DFT results

PBEsol on HSE06 geometries run on ferroelectric orthorhombic hafnia, complex of a C-for-O substitution and a Si-for-Hf substitution (CO–SiHf), charge -1, spin 1/2, on the O site with 4 Hf at a mean 2.18 Å, about C1 symmetry, nucleus: O with 4 Hf at 2.11 to 2.29 Å, 2.75 Å from the atom with the most spin (remark: this charge is never the stable one; the electron may be partly the host's own; the sign means little, as η is near 1) finished: ¹⁷O NQCC = -0.96 MHz
r2SCAN on HSE06 geometries run on α-Al2O3 (R-3c), Ge on Al's site next to Ge on Al's site, charge +1, spin 1/2, about C3 symmetry, nucleus: O with 4 Al at 1.85 to 1.97 Å, 4.19 Å from the atom with the most spin, mean of 3 alike (remark: this charge is never the stable one) finished: ¹⁷O NQCC = 2.12 MHz, spin density integrated over the atom's Voronoi cell = 0.004 electrons